{"compound": "Cs1 H6 Ir1 K1 Rb1", "space_group": "F-43m, cubic", "method": "LDA", "remark": "doubtful: the cell and its end members may not have kept one structure", "mixing energy relative to Cs2RbIrH6 and K2RbIrH6 in the Fm-3m structure [meV atom⁻¹]": 7.255}